Calculated properties

We ran PBEsol on ordered SnS1.25Se0.75 (space group Cm, no. 8) (-4.5% biaxial strain parallel to (100), zero out-of-plane strain) and found that its nearest-neighbor distance averaged over all atoms is 2.565 Å, its shortest S nearest-neighbour distance is 2.534 Å and its longest center-to-vertex distance in the S coordination polyhedron is 2.579 Å. When ZrSiO4 (space group Imm2, no. 44) (strained +3.6% in shear between [100] and [001]) is calculated with PBE, the nearest-neighbor distance averaged over all atoms is 1.713 Å, the shortest Si nearest-neighbour distance is 1.629 Å and the longest center-to-vertex distance in the Si coordination polyhedron is 1.636 Å.